First-principles data

crystal  system  theory  shortest N-Ti bond length between adsorbate and surface [angstrom]  largest change in nitrogen-nitrogen bond length on adsorption [angstrom]
N₂ adsorption on chlorinated rutile-phase TiO₂(110) (2.6 Cl_t and 2.6 Cl_br per nm²)  molecular adsorbate, areal density 0.87 nm⁻²  r²SCAN+rVV10  2.46  0.000